DFT results

compound, symmetry, system, theory, result
SbI3, -, 2D sheet, PBEsol, mean distance to the nearest neighbour 3.012 Å; height between the outermost atoms 3.538 Å; lattice constant a 7.431 Å; mean distance from Sb to its 6 nearest neighbours 3.012 Å
Nb, -, "thin (001)-oriented layer, about 12 Å thick, with Fe for the outermost Nb", PBE, mean distance to the nearest neighbour 2.716 Å; height between the outermost atoms 9.016 Å; distance from a replaced site to the nearest atom of the rest of the film 2.620 Å
W2Mo, "Fmmm, #69", "(010) face, 4.5 Å film", PBEsol, mean distance to the nearest neighbour 2.567 Å; distance between the film's outermost nuclei 2.035 Å; shortest distance between two atoms 2.554 Å
MgZnO2, "P3m1, #156", "(11-20) face, 9.9 Å film", PBE, mean distance to the nearest neighbour 1.948 Å; distance between the film's outermost nuclei 8.319 Å; shortest distance between two atoms 1.885 Å